Compound & Space group & Functional & net magnetization [μB per atom] \\
\hline
PtGeF6 & R-3, no. 148 & r²SCAN & 0.00 \\
Tl4CO3F2 & Cm, no. 8 & r²SCAN & 0.00 \\
Bi3Au3BaK2 & P63/mcm, no. 193 & r²SCAN & 0.00 \\
La2LiNaS4 & R-3m, no. 166 & r2SCAN+rVV10 & 0.00 \\